Computed values

- tetragonal La2Rh4GaP3 (space group P-4m2): DFT-r2SCAN bulk modulus B_0 157 GPa
- tetragonal Ni5CuAl2 (space group I4/mmm): DFT-r2SCAN ħω_p 3.80 eV, r.m.s. Fermi speed 3.61 ×10⁵ m/s, ρλ 13.7 ×10⁻¹⁶ Ω m², lowest plasma frequency ω_p 3.68 eV, highest plasma frequency ω_p in any direction 4.04 eV, figure of merit ρλ along the optimal transport axis 13.6 ×10⁻¹⁶ Ω m²
- RhPdAuSn (space group F-43m): DFT-r2SCAN real permittivity ε′ at 633 nm -4.5, absorptive part ε_2 of the complex permittivity for 633 nm light 14
- monoclinic TlPb2NpBr8 (space group P2/m): r2SCAN+U saturation magnetization 0.10 T
- tetragonal LaYGa6 (space group P4/mmm): DFT-r2SCAN interband part of Im ε(ω) at a photon energy of 0.5 eV 73, interband part of Im ε(ω) at a photon energy of 0.75 eV 31, interband part of Im ε(ω) at a photon energy of 1 eV 34, interband part of Im ε(ω) at a photon energy of 1.25 eV 43, interband part of Im ε(ω) at a photon energy of 1.5 eV 40, interband part of Im ε(ω) at a photon energy of 2 eV 31
- tetragonal HfPdPtZn (space group I-4m2): DFT-r2SCAN hafnium 5d occupation number per atom 3.2, occupied Hf 5d band center relative to the Fermi level -3.37 eV, palladium 4d occupation number per atom 9.3, occupied Pd 4d band center relative to the Fermi level -4.02 eV, platinum 5d occupation number per atom 9.0, occupied Pt 5d band center relative to the Fermi level -4.18 eV
- rhombohedral La2HfFe9 (space group R-3m): DFT-r2SCAN distance between nearest iron atoms 2.45 Å, shortest Hf–Fe bond length 2.92 Å, shortest La–Fe bond length 2.99 Å
- tetragonal NaPuCl4 (space group P4/mmm): r2SCAN+rVV10 magnetization M 0.83 Bohr magnetons per atom
- Na3LuI6 (space group C2): r2SCAN+rVV10 computed band-gap energy 3.91 eV
- hexagonal AmPt6B2 (space group P6/mmm): DFT-r2SCAN americium 6d occupation number per atom 2.1, occupied Am 6d band center relative to the Fermi level -3.61 eV, americium 5f occupation number per atom 6.6, occupied Am 5f band center relative to the Fermi level -0.50 eV, platinum 5d occupation number per atom 8.9, occupied Pt 5d band center relative to the Fermi level -3.67 eV
- MgHgS2 (space group Pna21): DFT-r2SCAN elastic stiffness constant C44 15.1 GPa, elastic stiffness constant C55 14.8 GPa, elastic stiffness constant C66 16.7 GPa
- monoclinic Am2O2I (space group C2/m): DFT-r2SCAN density of states at the Fermi energy including spin-orbit interaction 0.94 per eV per atom
- monoclinic In2PaBr4Cl2 (space group C2/m): r2SCAN+rVV10 E(VB) − E(VB−1) in the spin channel of the valence-band maximum 1.84 eV, magnitude of the VBM offset between spin channels 1.88 eV
- cubic Pd7Sn (space group Fm-3m): DFT-r2SCAN average volume per atom 15.4 Å^3/atom
- K3CeSn2Se6 (space group C2/m): r2SCAN+rVV10 mean Bader atomic volume of potassium 21.7 Å^3, mean Bader atomic volume of cerium 20.0 Å^3, mean Bader atomic volume of tin 22.1 Å^3, mean Bader atomic volume of selenium 37.3 Å^3
- rhombohedral KTmS2 (space group R-3m): DFT-r2SCAN ab-plane effective electron mass 0.49 m_0, c-axis electron effective mass 0.73 m_0
- monoclinic KAgZrTe3 (space group P2_1/m): r2SCAN+rVV10 formation energy from the elements -0.95 eV per atom
- triclinic Sr2Al3O6F (space group P-1): DFT-r2SCAN formation energy from the elements -3.45 eV per atom
- CsRbGeO2S (space group C2/m): DFT-r2SCAN m_e* (DOS) 0.42 m_0, conduction-band effective DOS at 300 K 6.9e+18 cm^-3, energy offset of the second conduction band from the first 1.23 eV, hole effective mass m_h* 1.8 m_0, hole DOS mass m_dh 2.1 m_0, effective density of states in the valence band at 300 K 7.7e+19 cm^-3
- trigonal ordered Ba0.5Ca0.5ZnIn (space group P-3m1): DFT-r2SCAN EFG V_zz (In) 13.2 ×10²¹ V/m², In-site field-gradient asymmetry parameter 0.00, magnitude of C_Q(In) 246 MHz, position of the highest-frequency peak in the indium NQR spectrum 41.0 MHz
- ZrTi2Pd4Sb4 (space group Pm): DFT-r2SCAN formation energy from the elements -0.63 eV per atom
- cubic MgO2: DFT-r2SCAN modulus of rigidity (G) 93.7 GPa, Young's modulus E 231 GPa, Poisson coefficient 0.23, D_calc 3.31 g/cm^3, bulk modulus (K) 143 GPa, universal elastic anisotropy index 0.00 [observed: density 3.3 g/cm³]
- monoclinic Ag4AlF7 (space group C2/m): r2SCAN shifted to the HSE06 gap real part of the refractive index for E ∥ b at 589 nm 1.69, index of refraction at 589 nm almost perpendicular to the ab-plane 1.71, real part of the refractive index at 589 nm with the electric field 10° off the a axis 1.75
- tetragonal La2ZnIn (space group P4/mmm): DFT-r2SCAN hyperbolic bandwidth 0.00 eV, ⟨ε_2^inter⟩ (800–2500 nm) 33